Task: estimate the DFT-r2SCAN result for the (001) orthorhombic TbIrGe2 surface in Immm (terminated by a half layer of Tb, with 2 Ge beneath).
Answer: work function Φ 2.78 eV

Q: What does DFT-r2SCAN give for the (10-11) rhombohedral Sc4PtZn2Ga surface in R-3m (terminated by a half layer of Ga, with Sc beneath)?
A: The work function Φ is 3.59 eV.